First-principles data

When Ce3ThN4Te2 (P4mm, tetragonal) is calculated with r²SCAN, the volume is 20.9 Å³ per atom.
When Re2O5(SO4)2 (Pbcm, orthorhombic) is calculated with r2SCAN+rVV10 (remark: without LO-TO splitting), the highest zone-center phonon frequency is 1417 cm⁻¹.
We ran r²SCAN on TlBiSiTe4 (I222, orthorhombic) and found that its volume is 37.9 Å³ per atom.
We ran DD-r2SCANH with spin-orbit coupling on LiLa4AgO8 (Cmmm, orthorhombic) and found that its computed band gap is 2.75 eV.
When YInS2 (R-3m, rhombohedral) is calculated with r2SCAN+rVV10, averaged at 300 K, the mean hole mass is 0.32 mₑ.
We ran PBEsol on LiZr2NbIn2 (P4/mmm) and found that its net magnetic moment is 0.00 μB per atom.
We ran HSE06+D3 on KLi2(CO3)F (P6_322, hexagonal) and found that its volume is 12.2 Å³ per atom.
We ran r²SCAN on Ca2NiIrN2 (Pmmm, orthorhombic) and found that its net magnetic moment is 0.00 μB per atom.
We ran r2SCAN+rVV10 on Sr2HgPb (I4/mmm, tetragonal) and found that its density is 7.49 g/cm³, its energy above competing phases is 36 meV/atom, its cohesive energy is 2.63 eV/atom and its states at Fermi level is 0.21 per eV per atom.
When sodium bismuth tetrafluoride (NaBiF4) (P3, trigonal) is calculated with G0W0 with spin-orbit coupling, the computed band gap is 6.91 eV.
We ran r²SCAN on SrPt2Al2 (P4/nmm, tetragonal) and found that its formation energy is -1.06 eV per atom.
When P4O7S (P21/m) is calculated with r2SCAN+rVV10, the net magnetic moment is 0.00 μB per atom.